compound; case; theory; remark; O 1s binding energy (referenced to the vacuum level of the adsorbate-free surface, calibrated to one measured line) [eV]; oxygen 1s core-electron binding energy shift (ΔCEBE) from the same level in the substrate [eV]
hydroxylated wurtzite ZnO(0001), with 5.6 bridging OH per nm²; "O atom (in C5H13InNO; bonded to H and In, and to Zn of the surface; accepting an H bond from O) of the adsorbed product of the step O-InMe(dmp)* + H2O → O-In(OH)(dmp)* + CH4 (earlier: InMe2(dmp) binds at O-H and loses Me as CH4; dmp = 3-dimethylaminopropyl), coverage 0.92 per nm²"; PBEsol ΔSCF on r²SCAN+rVV10 geometries; "its lab check passed, but had no case like this; the slab has an unscreened polarization field; the slab's own field lowers the top's lines by roughly 0.2 eV against the substrate's; the product may have lower forms"; 534.14; 0.61